Task: estimate the r²SCAN result for Ba3ZnPtO6 [R-3c].
Answer: energy above hull 0.0 meV/atom, cohesive energy 4.93 eV/atom, density 7.52 g/cm³ and formation energy with spin-orbit coupling -2.181 eV/atom